Simulation summary

WGeSi in I4mm, In substituting for Si, 20% In
functional: optB88-vdW
average DOS within approximately ±0.4 eV of the Fermi level: 0.278 states/eV per atom

TaSn3Se8 in P2/m, neutral tantalum-on-tin antisite defect (site 1 of 2), 24-atom cell
functional: PBE+D3(BJ)
average DOS within approximately ±0.4 eV of the Fermi level: 0.316 states/eV per atom

TiMoSSe3 in P3m1, Sb substituting for Se (site 1 of 3), 1 in 12
functional: GFN1-xTB (tight binding)
remark: doubtful: it relaxed to a cell whose proportions differ from the given one's by over 8%
average DOS within approximately ±0.4 eV of the Fermi level: 0.554 states/eV per atom

A15 V3Au in Pm-3n, nickel replacing gold, 1 in 8
functional: DFT-PBEsol
average DOS within approximately ±0.4 eV of the Fermi level: 1.367 states/eV per atom
degree of spin polarisation around EF: 2.50 %
maximum local spin moment: 0.099 μB

pyrite-type PtSb2 in Pa-3, neutral antimony self-interstitial, 48-atom cell
functional: DFT-PBE
average DOS within approximately ±0.4 eV of the Fermi level: 0.288 states/eV per atom

NiRhCuAl in Pmm2
functional: DFT (r2SCAN)
average DOS within approximately ±0.4 eV of the Fermi level: 0.744 states/eV per atom

HfZrTi2N4 in Pmmm
functional: DFT-PBEsol
average DOS within approximately ±0.4 eV of the Fermi level: 0.392 states/eV per atom

Pt2Pd2Te7S in Cm, close pair
functional: DFT (r2SCAN)
average DOS within approximately ±0.4 eV of the Fermi level: 0.400 states/eV per atom

CuNi3Zn4 in I4/mmm
functional: DFT-PBEsol
average DOS within approximately ±0.4 eV of the Fermi level: 0.375 states/eV per atom
CuZn–NiZn mixing energy (P4/mmm endmembers as reference): 2.360 meV per atom

Ti3V2Si3 in P6_3/mcm
functional: PW91
average DOS within approximately ±0.4 eV of the Fermi level: 0.667 states/eV per atom

LaNiZn in P31m, copper replacing nickel (6-fold site), 1 in 9
functional: AM05
average DOS within approximately ±0.4 eV of the Fermi level: 0.680 states/eV per atom

η2-AlCu in C2/m, neutral missing aluminum atom (next to 6 Al and 6 Cu), 30-atom cell
functional: r2SCAN+D4
average DOS within approximately ±0.4 eV of the Fermi level: 0.224 states/eV per atom